First-principles data

## rearranged form of amorphous Al2O3 with OH, then modified (added HF: 3.6 per nm²), recoil ejection of AlF from the surface, kick along the outward normal to the group AlF as a whole with ligands that it shared with its neighbours, which has 5 Al-O and 1 F-Al bonds to the surface and whose Al lies 3.63 Å below the highest atom, 1.11 nm² cell at 0 K, one trajectory after a recoil of 24.94 eV, the departing fragment being the kicked atoms with any ligands that hung on them, less any that have broken away
r2SCAN molecular dynamics results
remark: a learned potential made the glass
peak binding force on the escaping fragment: 8.47 eV/Å
Δz at F_max for the departing fragment: 0.71 Å

## HF-modified (0.9 nm⁻²) reconstructed a-InGaZnO4 surface with OH, recoil ejection of GaF from the surface, GaF launched outward along the surface normal with 13.96 eV, all its atoms at one velocity, 4 Ga-O surface bonds, Ga 1.70 Å below the highest atom, 1.16 nm² cell at 0 K, single run, the outgoing fragment being the kicked atoms with any ligands still hanging on, minus any that broke away
r2SCAN molecular dynamics results
remark: a learned potential made the glass
peak binding force on the escaping fragment: 5.33 eV/Å
Δz at F_max for the departing fragment: 1.87 Å

## rearranged form of bare monoclinic HfO2(001), then modified (O replaced by S: 2.8 per nm²), recoil ejection of Hf from the surface, kick along the outward normal to the Hf atom, which has 4 Hf-O and 2 Hf-S bonds to the surface and lies 1.16 Å below the highest atom, 1.06 nm² cell at 0 K, one trajectory after a recoil of 16.98 eV, the departing fragment being the kicked atoms with any ligands that hung on them, less any that have broken away
r2SCAN molecular dynamics results
peak binding force on the escaping fragment: 5.90 eV/Å
Δz at F_max for the departing fragment: 0.58 Å

## aluminum (111) (clean starting surface, added bromine coverage 4.8 nm⁻²), recoil ejection of Br from the surface, kick along the outward normal to the Br atom, which has 1 Br-Al bond to the surface and is outermost, 0.83 nm² cell at 0 K, one trajectory after a recoil of 3.912 eV, the departing fragment being the kicked atoms with any ligands that hung on them, less any that have broken away
r2SCAN molecular dynamics results
peak binding force on the escaping fragment: 1.76 eV/Å
Δz at F_max for the departing fragment: 1.31 Å